First-principles data

gas-phase dissociative ionization e⁻ + MoO2Cl2(OMe2) → MoOCl2(OMe2)⁺ + O + 2 e⁻ by PBE0-D3(BJ)//ωB97X-D3(BJ) (remark: not checked against measurements) => thermochemical threshold energy at 0 K 12.85 eV
reaction ZrCl₃(OAc)(g) + e⁻ → ZrCl₃(g) + OAc⁻(g) by ωB97M-V//ωB97X-D3(BJ) (remark: not checked against measurements) => thermochemical threshold energy at 0 K 2.13 eV
electron-induced heterolytic cleavage InCl₂Br → InCl₂⁺ + Br⁻ in the gas phase by CCSD(T)//ωB97X-D3(BJ) (remark: not checked against measurements) => thermochemical threshold energy at 0 K 8.05 eV
gas-phase ion-pair formation e⁻ + Ru(CO)2(PMe3) → Ru(CO)(PMe3)⁻ + CO⁺ + e⁻ by PBE0-D3(BJ)//ωB97X-D3(BJ) (remark: not checked against measurements) => thermochemical threshold energy at 0 K 15.49 eV